Calculated properties

With r²SCAN ΔSCF, we obtain for an In atom (with a share of the trapped electrons; neighbours O at 2.11, 2.12 and 2.13 Å; nearest metal In at 2.68 Å; 2.64 Å from the defect) at an O vacancy holding one H (charge -1; as H on metal; the missing O was bonded to 1 In, 1 Ga and 1 Zn; nearest metals Ga at 1.8 Å, Zn at 1.9 Å, In at 2.6 Å, Ga at 2.8 Å and Ga at 3.4 Å) in amorphous InGaZnO4 of low density (5.53 g/cm³) (remark: not checked against measurements; a learned potential made the glass; metals trap two of the electrons, and in HSE06 such forms are almost never as stable as charge +1; without the cell's charged background, about 0.2 eV higher per unit of positive charge) a core-electron binding energy shift ΔCEBE of In 3d from the In mean in the defect-free film of 0.07 eV.

With HSE06 + Boltzmann transport with a constant relaxation time, we obtain for ScNi intermetallic (#221) (at the r2SCAN equilibrium geometry) (remark: the same calculation in r2SCAN missed its lab check on Hall coefficients for a constant mean free path) an ordinary RH at 295 K (low-field limit, negative if electron-like) of -0.329 ×10⁻¹⁰ m³/C.

Calculations on the band of the skeletal bend at Mo bonded to five C and O (mixed with the skeletal bend at O bonded to C and Hf; the highest in wavenumber of 3 such; one mode per cell) at the reacting site after the step Mo(CO)6 → Mo(CO)5* + CO on hydroxylated m-HfO2(-111) (2.3 terminal OH and 2.3 μ-OH per nm²) (1.3 nm² per periodic cell) with rev-vdW-DF2 (remark: such values missed their lab check in r2SCAN+rVV10; the product may have lower forms) yield a harmonic frequency ω of 632 cm^-1.

With RPBE//rev-vdW-DF2, we obtain for the surface reaction TaH* + H* → Ta* + H2* on the Si-terminated TaSi2(10-12) surface (remark: the surface itself rearranges) an activation energy relative to the separately adsorbed reactants of 0.98 eV.

With harmonic transition-state theory on RPBE//rev-vdW-DF2, we obtain for Ir(CH2CHCH2)3(a) → Ir(CH2CHCH2)2(CH2CHCH)(a) + H(a) on IrAl(110)-Al/Ir (remark: the barrier may be too low, as DFT didn't follow the whole path; the reactant is unbound in this method, so this means little) a log10(kf/s⁻¹) at 200 °C of 10.3, a log10(kf/s⁻¹) at 300 °C of 10.8 and a log10(kf/s⁻¹) at 400 °C of 11.1.

With LAK + Landauer transport, we obtain for the Σ5 (430)/(100)[001] asymmetric tilt grain boundary in fluorite NiSi2 (remark: the same calculation in r2SCAN missed its lab check on pure metals' clean boundaries) a specific resistance (resistance × area) of 3.73 fΩ m², an electron reflection coefficient R (mean), (430) side incidence of 66.3 %, an electron reflection coefficient R (mean), (100) side incidence of 64.5 % and a specific Landauer conductance (per unit area) of 0.1753 ×10¹⁵ S/m².

With r²SCAN+rVV10//rev-vdW-DF2, we obtain for the CH3N(CH3)CH2C(CH3)(O)O* + O* → CH3N(CH3)CHC(CH3)(O)O* + OH* step on the (111) surface of Cu (remark: the same calculation in rev-vdW-DF2 missed its lab check) an activation energy relative to the separately adsorbed reactants of 1.32 eV.

Calculations on the reaction Mo(PhEt)2* + O* → Mo(cyclo[C(CHCH3)CHCHCHCHCH])(PhEt)* + OH* on Mo(110) (PhEt: ethylbenzene) with harmonic transition-state theory on r²SCAN+rVV10//rev-vdW-DF2 (remark: the same calculation in rev-vdW-DF2 missed its lab check on barriers) yield a log10 of the forward rate coefficient in s⁻¹ per surface site at 200 °C, for unit coverages of the reactants of -0.5, a log10 of the forward rate coefficient in s⁻¹ per surface site at 300 °C, for unit coverages of the reactants of 1.9, a log10 of the forward rate coefficient in s⁻¹ per surface site at 400 °C, for unit coverages of the reactants of 3.6 and a log10 of the reverse rate constant in s⁻¹ at 300 °C, per site at unit coverages of -22.2.

With DD-PBE0 on HSE06 geometries, we obtain for the In–vacancy pair (In_Si–V_Si) in Si (silicon) (charge -2, spin 1/2, about C2h symmetry, nucleus: Si with 3 Si at 2.34 to 2.38 Å and 1 In at 2.81 Å, 3.76 Å from the atom with the most spin, mean of 2 alike) (remark: rough, as it's sensitive to the k-mesh; the isotropic part lacks core polarization) an isotropic hyperfine constant a(²⁹Si) of 22.8 MHz and an A_dip(²⁹Si) (A∥ = A_iso + 2A_dip) of 0.49 MHz.

Calculations on an Ir interstitial defect in α-quartz silica (total magnetization (μB): 1 for q = +2, 2 for q = +1, metastable minimum for q = +1) with r²SCAN yield a generalised configuration coordinate offset ΔQ between the +2 and +1 charge states of 6.77 amu^½ Å and a maximum atomic displacement between charge states +2 and +1 of 0.48 angstrom.

With r²SCAN, we obtain for polar orthorhombic (Pca21) Hf0.5Zr0.5O2 with Y on 6.25% of the cation sites and compensating vacancies on 1.56% of the O sites (in-plane lattice fixed to the polar phase's (001) plane at -1% biaxial strain, most stable orientation of this phase, one Hf15Zr15Y2O63 special quasirandom structure) (remark: not checked against measurements) a total energy difference with respect to the Pca2_1 ferroelectric film of 0.0 meV per formula unit.

With ωB97M-V//r²SCAN+rVV10, we obtain for the reaction YCl3(TMEDA)* + 3 H* (on O) → Y vacancy holding 3 H + YCl3(TMEDA)(g) (TMEDA = tetramethylethylenediamine) at a top Y atom (originally bonded to 5 O) on clean Y2O3(111) slab with the bixbyite structure (1.94 nm² slab cell) (remark: not checked against measurements; a state may be metastable) an energy cost of releasing the etch product from the surface into the gas phase of 4.74 eV.

With r²SCAN+rVV10, we obtain for layered hexagonal (held flat) GaN with Sc on 25% of the cation sites (clamped to the wurtzite phase's (0001) plane at +1% biaxial strain, one quasi-random Ga36Sc12N48 cell) (remark: not checked against measurements) an energy difference from the wurtzite film, E − E_film(wurtzite) of 331.2 meV per formula unit.

With r²SCAN+rVV10, we obtain for polar orthorhombic (Pca21) Hf0.5Zr0.5O2 with Mg on 3.12% of the cation sites and compensating vacancies on 1.56% of the O sites (in-plane lattice fixed to the polar phase's (111) plane at +3% biaxial strain, most stable orientation of this phase, one Zr16Hf15MgO63 special quasirandom structure) an effective coordination number of oxygen of 3.3 and an average bond length of O of 2.145 angstrom.

With HSE06 + Boltzmann transport with a constant mean free path, we obtain for NbOsTe4 (niobium osmium telluride) (#31) (relaxed using the r2SCAN functional, a the shortest axis and c the longest) (remark: the same calculation in r2SCAN missed its lab check; without dispersion, so weakly bound layers or chains may lie too far apart; so anisotropic that a polycrystal's value can lie far from the mean) an apparent carrier conc. n_Hall at 295 K (from magnitude of avg. RH) of 0.230 ×10²² cm⁻³ and a μ_Hall/ℓ (T = 295 K, MFP ℓ in nm) of 4.69 cm² V⁻¹ s⁻¹.

With rev-vdW-DF2, we obtain for CH3CH(C)NC(CH3)O adsorbed on the Co (0001) facet a net charge of the adsorbed species by Bader analysis of -0.96 e, a work function change upon adsorption at one adsorbate per 0.85 nm² of -1.12 eV and a largest harmonic frequency of the adsorbed species of 3058 cm^-1.

With r²SCAN, we obtain for NiAl (Pm-3m) (in biaxial tension in (111), equal strains in the plane, free along its normal) (remark: past the first instability in r2SCAN) a change in volume when biaxially strained by 22% of 41.5 % and a change in volume when biaxially strained by 24% of 45.7 %.

Calculations on splitting of chemisorbed SiH2I2 into adsorbed SiHI2 and a hydrogen adatom on Si-terminated CoSi2(111) with RPBE//rev-vdW-DF2 (remark: the saddle is mainly another motion than the bond's breaking) yield an apparent activation barrier, referenced to the gas-phase reactant of 0.49 eV.

Calculations on the reaction PH3(g) → PH2* + H* (dissociative adsorption) at the two atoms of one dimer (bare Si and bare Si) on clean Si(001)-(2×1) with a subsurface Sn atom under the reaction site (in-plane supercell area 2.36 nm²) with rev-vdW-DF2//r²SCAN+rVV10 (remark: r2SCAN+rVV10 missed its lab check on barriers) yield an ETS relative to separated reactants of -0.40 eV and an Ea,rev of 1.68 eV.

Calculations on acetylacetonate release SiCl3OC(CH3)(CHC(CH3)(O))* → acac* + SiCl3* on mixed Ni/Si-terminated NiSi(111) (acac: acetylacetonate) with harmonic transition-state theory on r²SCAN+rVV10//rev-vdW-DF2 (remark: the same calculation in rev-vdW-DF2 missed its lab check on barriers; a lower, chelated state may have been missed; only an estimate, as no saddle converged) yield a log10(kf/s⁻¹) at 200 °C of 0.2, a log10(kf/s⁻¹) at 300 °C of 2.4 and a log10(kf/s⁻¹) at 400 °C of 4.0.

Calculations on tetrakis(dimethylamido)hafnium adsorbed on a full inhibitor layer of aniline (bound by aniline → aniline*; 1.8 per nm²) on Pt(111) (clean surface) (10 Pa gas pressure, 1.67 nm² cell) with transition-state theory on r²SCAN+rVV10 (remark: not checked against measurements; with estimated vibrations) yield a log10(θ) at adsorption-desorption equilibrium for the intact molecule, 250 °C, reactions ignored of -6.5.

Calculations on the H–Ge pair (neutral atoms, isolated) (pair energy minus the sum of the isolated-atom energies, lowest state found) with scalar-relativistic Hartree-Fock (remark: not checked against measurements) yield an interaction energy at a separation of 0.05 Å of 6268.9 eV, an interaction energy at a separation of 0.07 Å of 3936.6 eV, an interaction energy at a separation of 0.1 Å of 2314.6 eV, an interaction energy at a separation of 0.125 Å of 1621.3 eV, an interaction energy at a separation of 0.15 Å of 1187.2 eV and an interaction energy at a separation of 0.2 Å of 685.3 eV.

Calculations on a Zn atom (bonded to 4 O; 4.00 Å from the defect) at interstitial H (charge -1; as H on metal; nearest metals Zn at 1.7 Å, Zn at 1.7 Å, In at 2.6 Å, Zn at 2.8 Å and Zn at 3.0 Å) in amorphous indium zinc oxide with an atomic In:Zn ratio of 1:3 with r²SCAN (remark: not checked against measurements; a learned potential made the glass; usually not the lowest form at this charge; includes a lasting rearrangement of the glass; without the cell's charged background, about 0.2 eV higher per unit of positive charge; with the core hole its sign may differ) yield an initial-state ΔBE(Zn 1s) vs. the Zn mean in the defect-free film of -0.28 eV and an initial-state zinc 1s core-electron binding energy minus that of the same atom without the defect of -0.09 eV.

Calculations on an O atom (bonded to 4 In; 2.47 Å from the defect) at interstitial H (charge +1; as a hydroxyl; nearest metals In at 2.4 Å, In at 2.7 Å, In at 2.8 Å, In at 2.9 Å and In at 3.3 Å) in amorphous indium zinc oxide with an atomic In:Zn ratio of 2:1 with r²SCAN (remark: not checked against measurements; a learned potential made the glass; without the cell's charged background, about 0.2 eV higher per unit of positive charge; with the core hole its sign may differ) yield an initial-state ΔBE(O 1s) vs. the O mean in the defect-free film of -0.06 eV and an initial-state oxygen 1s core-electron binding energy minus that of the same atom without the defect of -0.06 eV.